Simulation summary

r2SCAN meta-GGA gives Co8Cu (I4/mmm) a resistivity times mean free path along worst axis of 8.26 ×10⁻¹⁶ Ω m² and a spin polarisation of current of 59 %.
r2SCAN+U predicts that CaBiCrO5 (P2_1/c) has a gap slope with pressure of -3.6 meV/GPa, a calculated gap slope with log volume of 0.19 eV, a calculated least direct gap slope with log volume of -0.08 eV, a log moment slope with log volume of 0.13 and a hydrostatic bulk modulus of 54.1 GPa.
r2SCAN meta-GGA gives Li2Ba3Si2 (Pbcm) a formation energy of -0.36 eV per atom.
r2SCAN+rVV10 predicts that Cs2CeSnSe4 (P2/m) has a mean Bader basin volume (Cs) of 38.3 Å³, a mean Bader basin volume (Ce) of 20.2 Å³, a mean Bader basin volume (Sn) of 24.1 Å³ and a mean Bader basin volume (Se) of 37.0 Å³.
HSE06 hybrid DFT gives orthorhombic perovskite EuRhO3 a calculated band gap of 1.82 eV.
HSE06 hybrid DFT predicts that braunite Mn7SiO12 has a calculated least direct gap of 1.63 eV.
r2SCAN + SOC predicts that Rh2Pt3 (I4/mmm) has a magnetic anisotropy constant of 2.66 MJ/m³ and a magnetic anisotropy energy of 0.61 meV per magnetic atom.
r2SCAN meta-GGA gives Sc4GaGeC2 (P-6m2) a field gradient Vzz (Ga) of -20.7 ×10²¹ V/m², a field gradient's asymmetry (Ga) of 0.00, a quadrupole coupling size (Ga) of 85.7 MHz, a highest NQR line (Ga) of 42.8 MHz, a field gradient Vzz (Ge) of -28.3 ×10²¹ V/m² and a field gradient's asymmetry (Ge) of 0.00.
r2SCAN meta-GGA gives Ba3Cu11 (Immm) an electrons per atom (filled shells, Ba 5p) of 6.0, a band centre from the Fermi level (filled shells, Ba 5p) of -13.95 eV, an electrons per atom (filled shells, Cu 3d) of 9.8 and a band centre from the Fermi level (filled shells, Cu 3d) of -2.97 eV.
r2SCAN+rVV10 gives La2SiP (Cmcm) a mean interband ε2 from 800 to 2500 nm of 14.
r2SCAN meta-GGA predicts that Ba2Ag4AuZn3 (P-4m2) has a field gradient Vzz (Ba) of -1.51 ×10²¹ V/m², a field gradient's asymmetry (Ba) of 0.94, a quadrupole coupling size (Ba) of 8.64 MHz and a highest NQR line (Ba) of 4.91 MHz.
r2SCAN meta-GGA predicts that AuSn2 (I4/mcm) has a field gradient Vzz (Sn) of 7.02 ×10²¹ V/m² and a field gradient's asymmetry (Sn) of 0.95.